Computed values

an O vacancy with added NH near the interface of Al2O3 on Al0.25Ga0.75N(0001) (interface 1, Al0.25Ga0.75N (0001) (Ga face)/amorphous Al2O3, d = 0.8 Å into the Al2O3) was studied in HISS (remark: one site in one model; not checked against measurements), where its NH-radical binding energy (bound if >0), q = +1 before and after binding equals 3.87 eV, its NH-radical binding energy (bound if >0), q = 0 before and after binding equals 6.09 eV and its NH removal energy to a free NH radical with E_F at the Al0.25Ga0.75N conduction-band minimum equals 6.09 eV.